Simulation summary

Q: What does vdW-DF3-opt2 give for the point defect V_In× (site 4 of 6) in trigonal PdNi3In6 [#156] (30-atom cell, from the pure elements) (remark: doubtful: it includes the strain energy of another functional's geometry)?
A: The defect formation energy is 1.17 eV.

Task: estimate the LAK result for the point defect V_Si× in antifluorite magnesium silicide (48-atom cell, Si-rich).
Answer: defect formation energy 3.02 eV

Task: estimate the SevenNet-l3i5 (machine-learned potential) result for a neutral As vacancy (site 2 of 4) in InAl5P2As4 [Pm] (24-atom cell, from the pure elements).
Answer: defect formation energy 2.19 eV

Task: estimate the DFT (PBEsol) result for the point defect v_Ti× in monoclinic TiVWSi6 [#3] (36-atom cell, from the pure elements).
Answer: defect formation energy 3.49 eV

Task: estimate the PET-MAD-S 1.6 (machine-learned potential) result for a neutral Hf vacancy (site 3 of 3) in Hf3MoC2Si2 [P3m1] (32-atom cell, from the pure elements).
Answer: defect formation energy 3.80 eV

Q: What does PET-OMat-S (machine-learned potential) give for the point defect Rh_Cu× (site 4 of 4) in monoclinic RhPt2Cu8 [#12] (33-atom cell, from the pure elements)?
A: The defect formation energy is 0.31 eV.

Task: estimate the r2SCAN+D3(BJ)-ATM result for a neutral Te vacancy in VPt2Se4Te2 [C2/m] (27-atom cell, from the pure elements) (remark: doubtful: it includes the strain energy of another functional's geometry).
Answer: defect formation energy 1.85 eV

Q: What does DFT (PBEsol) give for the point defect V_Sc× in L12 scandium trialuminide (32-atom cell, Sc-rich)?
A: The defect formation energy is 2.55 eV.

Task: estimate the AM05 result for a neutral Cu vacancy (3-fold site) in covellite CuS [P63/mmc] (36-atom cell, S-rich) (remark: doubtful: it includes the strain energy of another functional's geometry).
Answer: defect formation energy 0.49 eV

Q: What does r2SCAN+rVV10 give for the point defect Li_i× in trigonal SrCoSeO6 [#149] (27-atom cell, from the pure elements) (remark: doubtful: the reference from which the result counts may be unsound)?
A: The defect formation energy is -3.78 eV.

Task: estimate the SevenNet-l3i5 (machine-learned potential) result for the point defect Zn_Be× (site 1 of 3) in rhombohedral Be3CdZn3S7 [#160] (42-atom cell, from the pure elements).
Answer: defect formation energy 0.24 eV

Q: What does SevenNet-0 (machine-learned potential) give for a neutral O interstitial in AlSeO4F [P-1] (28-atom cell, from the pure elements) (remark: doubtful)?
A: The defect formation energy is 1.99 eV.

Q: What does optB88-vdW give for the point defect H_i× in cubic PdBiSe [#198] (24-atom cell, from the pure elements) (remark: doubtful: it includes the strain energy of another functional's geometry)?
A: The defect formation energy is 0.90 eV.

Q: What does DFT (LDA) give for the point defect V_Zr× in tetragonal ZrPd4Zn5 [#123] (40-atom cell, from the pure elements) (remark: doubtful: it includes the strain energy of another functional's geometry)?
A: The defect formation energy is 3.04 eV.

Task: estimate the PET-OMAD-S (machine-learned potential) result for a neutral S vacancy (site 5 of 7) in TaW3S7Te [P1] (24-atom cell, from the pure elements) (remark: doubtful: it includes the strain energy of another functional's geometry).
Answer: defect formation energy 3.48 eV

Q: What does HSE06+D3(BJ) give for a neutral S vacancy (site 1 of 2) in Hf4S2Se5Te [P3m1] (48-atom cell, from the pure elements) (remark: doubtful: it includes the strain energy of another functional's geometry)?
A: The defect formation energy is 5.21 eV.

Q: What does DFT (PBEsol) give for the point defect Rh_Ga× in tetragonal Sc2Rh4ZnGa [#123] (32-atom cell, from the pure elements)?
A: The defect formation energy is 2.98 eV.

Task: estimate the hybrid DFT (HSE06) result for the point defect V_Zr× (site 1 of 2) in triclinic Zr4Ti3N7 [#2] (28-atom cell, from the pure elements) (remark: doubtful: it includes the strain energy of another functional's geometry).
Answer: defect formation energy 2.76 eV

Q: What does r2SCAN+rVV10 give for a neutral Zn vacancy (site 3 of 4) in Zn7Se6Te [Imm2] (28-atom cell, from the pure elements)?
A: The defect formation energy is 2.80 eV.

Task: estimate the DFT (LDA) result for the point defect V_In× in cubic InNiGe [#216] (24-atom cell, from the pure elements) (remark: doubtful: it includes the strain energy of another functional's geometry).
Answer: defect formation energy 2.21 eV

Q: What does hybrid DFT (HSE06) give for a neutral Ru-on-V antisite in NbVRu2 [P4/mmm] (32-atom cell, from the pure elements) (remark: doubtful: it includes the strain energy of another functional's geometry)?
A: The defect formation energy is 2.71 eV.

Task: estimate the DFT (r2SCAN) result for the point defect V_Ir× (next to 5 Ir, 2 Nb and 6 Ti) in orthorhombic Ti5NbIr6 [#71] (24-atom cell, from the pure elements).
Answer: defect formation energy 3.11 eV

Task: estimate the DFT (PBEsol) result for the point defect Cd_i× in monoclinic CdSn5Te6 [#12] (36-atom cell, from the pure elements) (remark: doubtful).
Answer: defect formation energy 1.44 eV

Task: estimate the PET-MAD-S 1.6 (machine-learned potential) result for a neutral Ga-on-Al antisite (10-fold site) in Ca2Ga2Al5 [P4/mmm] (36-atom cell, from the pure elements).
Answer: defect formation energy -0.14 eV

Q: What does r2SCAN+rVV10 give for a neutral Pb vacancy (site 3 of 3) in PbCdS2 [P1] (24-atom cell, from the pure elements)?
A: The defect formation energy is 2.58 eV.

Q: What does PET-OMat-S (machine-learned potential) give for the point defect v_Nb× (12-fold site) in tetragonal Nb3VRu4 [#123] (32-atom cell, from the pure elements)?
A: The defect formation energy is 1.75 eV.

Q: What does DFT (LDA) give for the point defect Al_Ni× in monoclinic Ni2Al9 [#14] (44-atom cell, Al-rich) (remark: doubtful: it includes the strain energy of another functional's geometry)?
A: The defect formation energy is 0.93 eV.

Q: What does DFT (PBEsol) give for the point defect He_i× in tetragonal aluminum antimonide [#136] (32-atom cell, Al-rich)?
A: The defect formation energy is 0.35 eV.

Q: What does MACE-MPA-0 (machine-learned potential) give for a neutral O vacancy (3-fold site) in CeC3O6H3 [R3m] (26-atom cell, from the pure elements)?
A: The defect formation energy is 5.05 eV.

Q: What does AM05 give for a neutral Ir vacancy (site 2 of 3) in La2Ir4CuGa3 [P-4m2] (30-atom cell, from the pure elements) (remark: doubtful: it includes the strain energy of another functional's geometry)?
A: The defect formation energy is 1.39 eV.

Q: What does DFT (PBEsol) give for the point defect V_As× (site 5 of 5) in trigonal Ga6As5Sb [#156] (36-atom cell, from the pure elements) (remark: doubtful)?
A: The defect formation energy is 2.76 eV.

Q: What does DFT (PBEsol) give for the point defect Ca_i× in tetragonal ordered Sr0.25Ca0.75Au [#123] (32-atom cell, from the pure elements)?
A: The defect formation energy is 2.50 eV.